Computed values

Co2GaLa (R-3m); r2SCAN; ΔHf: -0.2 eV/atom
CsS3Sn (P-1); r²SCAN+rVV10; average QTAIM charge of Cs: 0.83 e; average QTAIM charge of Sn: 1.63 e; average QTAIM charge of S: -0.82 e
Ta3Nb8 (C2/m); r2SCAN (remark: metallic, and in good metals electrons carry most of the heat); B/G: 4.89; longitudinal wave velocity: 4.64 km s⁻¹; shear-wave speed cs: 1.86 km s⁻¹; average sound velocity: 2.11 km s⁻¹; Debye temp.: 239 K; minimum lattice thermal conductivity: 0.68 W m-1 K-1
Ca3O6Se (P21/c); r2SCAN; electron DOS mass mde: 1.0 mₑ; effective DOS Nc (T = 300 K): 2.7e+19 cm^-3; energy offset of the second conduction band from the first: 0.25 eV; hole effective mass mh*: 5.7 mₑ; density-of-states mass md* for holes: 13 mₑ; effective density of states at the valence band edge at 300 K: 1.2e+21 cm^-3
V4P2N (Pbam); r2SCAN; single-crystal elastic constant C11: 421 GPa; single-crystal elastic constant C12: 199 GPa; single-crystal elastic constant C13: 180 GPa; single-crystal elastic constant C22: 323 GPa; single-crystal elastic constant C23: 74.9 GPa; single-crystal elastic constant C33: 297 GPa
CuO6Pd3 (Cmmm); r2SCAN; log-log slope of magnetic moment versus volume: -0.10; K: 199 GPa
Sc5Ru4Pt (P4/mmm); r2SCAN; mean atomic volume: 17 Å³/atom
Au5PdSr6 (Cmmm); r2SCAN; average QTAIM charge of Sr: 1.35 e; average QTAIM charge of Pd: -1.35 e; average QTAIM charge of Au: -1.34 e
Na3Y2RhO6 (C2/m); HSE06; calculated Eg: 3.7 eV
Na2BaCd2Sn2 (R-3m); r2SCAN; number of electrons in occupied 5p states per Sn atom: 4.1; barycentre of the filled part of the Sn 5p band referenced to the Fermi energy: -1.76 eV
Hf6PdSn2 (P-62m); r2SCAN; number of electrons in occupied 5d states per Hf atom: 3.0; barycentre of the filled part of the Hf 5d band referenced to the Fermi energy: -1.78 eV; number of electrons in occupied 4d states per Pd atom: 9.0; barycentre of the filled part of the Pd 4d band referenced to the Fermi energy: -4.52 eV; number of electrons in occupied 5s states per Sn atom: 1.3; barycentre of the filled part of the Sn 5s band referenced to the Fermi energy: -8.14 eV
Pr2Mn3Cu9As7 (P-6); r2SCAN; CIELAB lightness L*: 77; colour parameter a*: 0.00; b* (CIELAB color): 2; chroma in the CIE L*a*b* colour space: 2
Bi3Zr4 (I-43d); r2SCAN; CIELAB lightness L*: 72; colour parameter a*: 1; b* (CIELAB color): 4; chroma in the CIE L*a*b* colour space: 4
C13H9N5O5Zn (C2/c); r²SCAN+rVV10; B/G: 2.52; longitudinal wave velocity: 4.95 km s⁻¹; shear-wave speed cs: 2.52 km s⁻¹; average sound velocity: 2.82 km s⁻¹; Debye temp.: 397 K; minimum lattice thermal conductivity: 1.2 W m-1 K-1
Ag2O6SnTe (C2/m); HSE06; calculated smallest direct gap: 1.05 eV; calculated band gap with SOC: 0.91 eV; calculated smallest direct gap including spin–orbit coupling (SOC): 1.01 eV
CrFO (P21/m); HSE06; calculated smallest direct gap: 3.52 eV
CuBe (Pm-3m); r2SCAN; density of electronic states at εF: 0.23 per eV per atom
C6I4S4 (P-1); r²SCAN+rVV10; average Bader volume of C: 10.8 Å3; average Bader volume of S: 24.3 Å3; average Bader volume of I: 43.2 Å3
FeCo7 (P4/mmm); r2SCAN; Co–Co nearest-neighbor distance: 2.42 Å; shortest Fe–Co bond length: 2.44 Å
CuH4LiRb2 (Fddd); r²SCAN shifted to the HSE06 gap; threshold energy for direct absorption of 1 per micrometer: 3.33 eV; calculated offset of the absorption onset above the band gap: 0.15 eV; threshold energy for direct absorption of 10 per micrometer: 4.03 eV; direct absorption coefficient at 589 nm: 0.00 per μm; ideal solar cell efficiency η (thickness L = 0.5 μm, direct absorption): 2.1 %
NaHoP4O12 (P21/c); r2SCAN; mean atomic volume: 12 Å³/atom
NaCd2CrF8 (Cmmm); r²SCAN+U shifted to the HSE06 gap; n (E ∥ a, λ = 589 nm): 1.49; refractive index nb at 589 nm: 1.51; refractive index along the c axis at 589 nm: 1.52
MnAu4Zn3 (P4/mmm); r2SCAN; shortest Au–Zn bond length: 2.72 Å; shortest Mn–Au bond length: 2.78 Å
Ba3CoO5 (I4/mcm); r²SCAN+U; bulk modulus K: 78 GPa